Calculated properties

Crystal & Symmetry & Functional & Result & observed \\
\hline
AgS3SnY & Pnma & hybrid DFT (HSE06) & computed least direct gap 2.31 eV; computed band gap with spin-orbit coupling 2.26 eV; computed least direct gap with spin-orbit coupling 2.28 eV & - \\
CsBa(CO3)F & P-6m2 & hybrid DFT (HSE06) & computed least direct gap 5.90 eV; computed band gap with spin-orbit coupling 5.90 eV & - \\
BaTa2O6 & P4/mmm & DFT (r2SCAN) & computed least direct gap 3.05 eV; computed band gap with spin-orbit coupling 2.63 eV & BaTa2O6 (orthorhombic): band gap 4.1 eV; BaTa2O6 (tetragonal, P4/mbm): band gap 3.8 eV \\
EuNaO4Si & Pnma & hybrid DFT (HSE06) & computed least direct gap 3.42 eV & - \\
ordered GaSb0.5As0.5 & I-42d & GW (G₀W₀@r2SCAN) & computed least direct gap 1.08 eV; quasiparticle weight at valence top 0.77; quasiparticle weight at conduction bottom 0.77; computed band gap with spin-orbit coupling 0.93 eV; computed least direct gap with spin-orbit coupling 0.93 eV & GaSb0.5As0.5 (alloy, F-43m): band gap 0.81 eV \\
Tl3Pu3TiS8 & R-3m & hybrid DFT (HSE06) & computed least direct gap 1.34 eV & - \\
WO3 & P21/c & hybrid DFT (HSE06) & computed least direct gap 3.11 eV; computed band gap with spin-orbit coupling 3.09 eV; computed least direct gap with spin-orbit coupling 3.09 eV & WO3 (monoclinic, P21/c): band gap 2.8 eV; WO3 (phase not stated): band gap 2.6 eV (direct) \\
Ba2O5Sb & Pnma & hybrid DFT (HSE06) & computed least direct gap 0.21 eV & - \\
C9H7I2Mo & P-1 & r2SCAN+rVV10 & computed least direct gap 1.29 eV; computed band gap with spin-orbit coupling 1.12 eV & - \\
CrO7P2Rb & P2_1/c & hybrid DFT (HSE06) & computed least direct gap 5.04 eV & - \\
CdCl6NaTl & P-31c & r2SCAN+rVV10 & computed least direct gap 2.82 eV; computed band gap with spin-orbit coupling 2.81 eV & - \\
Cs3La2YO6 & C2/m & hybrid DFT (HSE06) & computed least direct gap 4.03 eV; computed band gap with spin-orbit coupling 3.93 eV & - \\